Calculated properties

A Zr atom (bonded to 4 O at 1.94 to 2.01 Å; 2.4 Å from the defect's centre; 1.1 Å into the amorphous ZrO2 from the interface) at an O vacancy (charge +2; 1.1 Å into the amorphous Al2O3 from the interface) in a stack of a-ZrO2-coated a-Al2O3 was studied in HSE06 (remark: one small model of the interface), where its IAO atomic charge of zirconium in the electronic ground state equals 1.66 e.